{"formula": "gas-phase reaction CrCp2 + NH3 → CrCp(NH2) + CpH", "xc": "PBE0-D3(BJ)", "remark": "not checked against measurements; a ground state's spin is unsure", "reaction enthalpy at 298 K [kJ mol⁻¹]": 110.6, "reaction entropy at 298 K and 1 bar [J/(mol K)]": 43}
{"formula": "gas-phase reaction GeH3(NCO) → GeH2 + HNCO", "xc": "CCSD(T)//PBE0-D3(BJ)", "remark": "not checked against measurements", "reaction enthalpy at 298 K [kJ mol⁻¹]": 184.9}
{"formula": "gas-phase reaction Al(acac)3 + H2O → Al(OH)(acac)2 + Hacac", "case": "acac: acetylacetonato", "xc": "PBE0-D3(BJ)", "remark": "not checked against measurements", "reaction enthalpy at 298 K [kJ mol⁻¹]": 75.7, "reaction entropy at 298 K and 1 bar [J/(mol K)]": 70}
{"formula": "gas-phase reaction InMe2Cl + NH3 → InMe2(NH2) + HCl", "xc": "PBE0-D3(BJ)", "remark": "not checked against measurements", "reaction enthalpy at 298 K [kJ mol⁻¹]": 121.5, "reaction entropy at 298 K and 1 bar [J/(mol K)]": 4}
{"formula": "gas-phase reaction Ti(NEtMe)4 → Ti(NHMe)(NEtMe)3 + C2H4", "xc": "PBE0-D3(BJ)", "remark": "not checked against measurements", "reaction enthalpy at 298 K [kJ mol⁻¹]": 95.8, "reaction entropy at 298 K and 1 bar [J/(mol K)]": 167}
{"formula": "the gas-phase ligand exchange TiBr4 + Al(CH3)2Cl → TiBr3Cl + Al(CH3)2Br", "xc": "r2SCAN-D4//ωB97X-D3(BJ)", "remark": "not checked against measurements", "enthalpy of reaction at 298 K [kJ mol⁻¹]": 1.7}
{"formula": "the gas-phase reaction AlH2(Me-amd) → AlH + HMe-amd", "case": "HMe-amd: N,N'-dimethylacetamidine, Me-amd: N,N'-dimethylacetamidinate", "xc": "r2SCAN+rVV10//PBE0-D3(BJ)", "remark": "not checked against measurements", "reaction enthalpy at 298 K [kJ mol⁻¹]": 334.8}
{"formula": "gas-phase reaction Ru(cymene)(tmm) → Ru(tmm) + cymene", "case": "cymene: p-cymene, tmm: trimethylenemethane", "xc": "PBE0-D3(BJ)", "remark": "not checked against measurements", "reaction enthalpy at 298 K [kJ mol⁻¹]": 296.2, "reaction entropy at 298 K and 1 bar [J/(mol K)]": 200}
{"formula": "gas-phase reaction RuCl2(CO)3 → RuCl2(CO)2 + CO", "xc": "CCSD(T)//PBE0-D3(BJ)", "remark": "not checked against measurements", "reaction enthalpy at 298 K [kJ mol⁻¹]": 128.6}
{"formula": "gas-phase reaction In(Me-amd) + H2O → In(OH) + HMe-amd", "case": "Me-amd: N,N'-dimethylacetamidinato", "xc": "ωB97M(2)//PBE0-D3(BJ)", "remark": "not checked against measurements", "reaction enthalpy at 298 K [kJ mol⁻¹]": 16.5}
{"formula": "gas-phase reaction MoCp2H2 → MoCp2 + H2", "xc": "ωB97M(2)//PBE0-D3(BJ)", "remark": "not checked against measurements", "reaction enthalpy at 298 K [kJ mol⁻¹]": 134.4}
{"formula": "the gas-phase reaction SiMe2(NMe2)2 + NH3 → SiMe2(NH2)(NMe2) + HNMe2", "xc": "r2SCAN-D4//PBE0-D3(BJ)", "remark": "not checked against measurements", "reaction enthalpy at 298 K [kJ mol⁻¹]": 3.0}
{"formula": "gas-phase reaction P(NiPr2)3 → P(NHiPr)(NiPr2)2 + propene", "xc": "ωB97M(2)//PBE0-D3(BJ)", "remark": "not checked against measurements", "reaction enthalpy at 298 K [kJ mol⁻¹]": 40.1}
{"formula": "the gas-phase reaction Si(CH3)2(N(CH3)2)2 + SiH3NHSiH3 → Si(CH3)2(N(CH3)2)(N(SiH3)2) + HN(CH3)2", "case": "second reactant: a molecular model of an imide bridge; surface modeled: silicon nitride", "xc": "PBE0-D3(BJ)//ωB97X-D3(BJ)", "remark": "not checked against measurements", "enthalpy of reaction at 298 K [kJ mol⁻¹]": -22.8}
{"formula": "gas-phase reaction Hf(vinyl)(OMe)3 → HfH(OMe)3 + C2H2", "xc": "PBE0-D3(BJ)", "remark": "not checked against measurements", "reaction enthalpy at 298 K [kJ mol⁻¹]": 196.0, "reaction entropy at 298 K and 1 bar [J/(mol K)]": 133}
{"formula": "the gas-phase reaction CH3CHNH → CH2CHNH + H", "xc": "rev-vdW-DF2//PBE0-D3(BJ)", "remark": "not checked against measurements", "reaction enthalpy at 298 K [kJ mol⁻¹]": 376.5}
{"formula": "the gas-phase reaction SiI3OCH(CH3)2 → SiI2OCH(CH3)2 + I", "xc": "PBE0-D3(BJ)", "remark": "not checked against measurements", "reaction enthalpy at 298 K [kJ mol⁻¹]": 283.7, "reaction entropy at 298 K and 1 bar [J/(mol K)]": 150}
{"formula": "gas-phase reaction B(OiPr)3 + NH3 → B(NH2)(OiPr)2 + iPrOH", "xc": "CCSD(T)//PBE0-D3(BJ)", "remark": "not checked against measurements", "reaction enthalpy at 298 K [kJ mol⁻¹]": 43.9}
{"formula": "ligand-exchange reaction TiCl4 + Al(N(CH3)2)3 → Ti(N(CH3)2)Cl3 + Al(N(CH3)2)2Cl in the gas phase", "xc": "PW6B95-D3(BJ)//ωB97X-D3(BJ)", "remark": "not checked against measurements", "enthalpy of reaction at 298 K [kJ mol⁻¹]": -53.4}
{"formula": "gas-phase reaction SnMe3(OEt) → SnMe3(OH) + C2H4", "xc": "CCSD(T)//PBE0-D3(BJ)", "remark": "not checked against measurements", "reaction enthalpy at 298 K [kJ mol⁻¹]": 51.1}
{"formula": "gas-phase reaction Ru(acac)3 + H2O → Ru(OH)(acac)2 + Hacac", "case": "acac: acetylacetonato", "xc": "PBE0-D3(BJ)", "remark": "not checked against measurements", "reaction enthalpy at 298 K [kJ mol⁻¹]": 130.9, "reaction entropy at 298 K and 1 bar [J/(mol K)]": 63}
{"formula": "gas-phase reaction Ta(NEt2)5 → TaH(NEt2)4 + EtN=CHMe", "xc": "ωB97M-V//PBE0-D3(BJ)", "remark": "not checked against measurements", "reaction enthalpy at 298 K [kJ mol⁻¹]": 119.3, "reaction Gibbs energy, Δ_rG, at T = 298 K and p = 1 bar [kJ mol⁻¹]": 52, "reaction Gibbs energy, Δ_rG, at T = 500 K and p = 1 bar [kJ mol⁻¹]": 6, "reaction Gibbs energy, Δ_rG, at T = 700 K and p = 1 bar [kJ mol⁻¹]": -39}
{"formula": "homogeneous gas reaction in which TaBr5 and SiCl4 swap ligands to yield TaBr4Cl and SiBrCl3", "xc": "r2SCAN-D4//ωB97X-D3(BJ)", "remark": "not checked against measurements", "enthalpy of reaction at 298 K [kJ mol⁻¹]": 3.4}
{"formula": "the gas-phase reaction Pt(CH2CHCH2)2 → Pt + CH2CHCH2CH2CHCH2", "xc": "optB88-vdW//PBE0-D3(BJ)", "remark": "not checked against measurements; spin-orbit coupling is treated only roughly; a ground state's spin is unsure", "reaction enthalpy at 298 K [kJ mol⁻¹]": 371.3}